DFT results

Calculations on the (001) surface of SrCuBiS3 (P21/m) (8.4 Å film) with PBEsol+D3(BJ) yield a theoretical bandgap energy of 1.47 eV.
With DFT-HSE06, we obtain for orthorhombic Ca2Se4Sn (Pbam, No. 55) a formation energy per atom of -1.38 eV/atom.
Calculations on the orthorhombic GeLa3S2 (001) surface (Immm, No. 71) (thickness t = 12.5 Å) with r2SCAN+rVV10 yield a work function Φ of 2.12 eV.
Calculations on the tetragonal CuGe2MnSr (100) surface (I-4m2, No. 119) (thickness t = 8.4 Å) with DFT-HSE06 yield a work function Φ of 3.89 eV.
With DFT-r2SCAN, we obtain for the neutral Ga_{La} defect in tetragonal GaLaNPt (P4/nmm, No. 129) (32-atom host supercell, chemical potentials taken from the elemental phases) an E_f of 4.62 eV.
With DFT-HSE06, we obtain for the (110) surface of Ta4W3Mo4 (C2/m) (8.9 Å film) a theoretical bandgap energy of 0.00 eV.
With DFT-HSE06, we obtain for rhombohedral F3Li3MoO3 (R3, No. 146) a volume per atom of 10.3 Å³ per atom.
Calculations on the As_{S} defect (5-fold site) in orthorhombic S3SnSr (Cmcm, No. 63) (1 in every 18 substituted) with DFT-HSE06 yield a lattice parameter a of 3.831 angstrom, a b of 12.78 angstrom, a unit-cell parameter c of 9.514 angstrom, an avg. dopant–NN distance (2 neighbors) of 2.666 angstrom and a relative change in volume per atom of 1.469 %.
With rVV10, we obtain for the Sb_{Se} defect (site 5 of 7) in monoclinic MoSe7TeW3 (Pm, No. 6) (1 in every 28 substituted) a substitutional energy of 2.00 eV.
Calculations on the I_{Te} defect in hexagonal AsNb3Te3 (P63/m, No. 176) (1 in every 18 substituted) with PET-OMAD-S (machine-learned potential) yield a substitutional energy of 0.26 eV.
Calculations on Sb substituting for Bi in La5Rh2Bi (Fmmm) (1 in 4) with DFT (LDA) (remark: doubtful: it includes the strain energy of another functional's geometry) yield a substitutional energy of -0.46 eV.
Calculations on monoclinic CuGa2Mg2Pt11 (Cm, No. 8) (dopants on mutually distant sites) with DFT-r2SCAN yield a minimum distance between the two copper atoms of 4.781 angstrom.
Calculations on the Al_{Sb} defect in rhombohedral Sb2SnTe4 (R-3m, No. 166) (1 in every 8 substituted) with DFT-HSE06 yield a theoretical largest eigenvalue gap in the neighborhood of the Fermi level of 0.709 eV and a theoretical energy separation between the highest filled and lowest empty states of 0.709 eV.
Calculations on a (010) film of Hf3Ti2In (about 13 Å thick ({110} on the underlying tetragonal axes), with Zr for the outermost Ti) with DFT-PBEsol yield a work function Φ of 4.23 eV.
With DFT-PBEsol, we obtain for a (11-20)-oriented film of BIr (around 14 angstroms thick, outermost iridium swapped out for nickel) an average distance from each atom to its closest neighbor of 2.119 angstrom, a z_max − z_min of the atomic positions of 11.59 angstrom and a substituent–host nearest-neighbor distance in the film of 1.964 angstrom.
With DFT-PBEsol, we obtain for the (001) surface of Sr2CrN3 (P-1) (18.1 Å film) a CBM depth below vacuum of 2.56 eV.